[HSE06 band edges on the r2SCAN+rVV10 line-up] a shorted capacitor of polar (Pca21) Hf0.5Zr0.5O2 (001) between N-ended TiN(111) electrodes, 8 cation planes thick, ordered alloy, rock-salt TiN strained to fit the film, abrupt single-domain model, polarization counted from cubic fluorite, with 1/2 O added for each outermost cation at its top interface, polarized toward the top interface (remark: this method missed its lab check; an electrode reconstructed): electron injection barrier at the electrode from which the polarization points away = 2.69 eV, Φ_n (P pointing toward the interface) = 3.10 eV, hole barrier Φ_h at the interface with negative bound polarization charge = 3.07 eV, p-type Schottky barrier with polarisation pointing towards the interface = 2.66 eV